First-principles data

| crystal | theory | remark | energy change of the surface reaction, each species adsorbed on its own [eV] |
|---|---|---|---|
| the reaction Al(N(CH3)2)2(MeCp)* → Al(N(CH3)2)2* + (MeCp)* on Al/Sc-terminated Al3Sc(111) | RPBE//rev-vdW-DF2 | this method puts whole depositions too far uphill | -1.14 |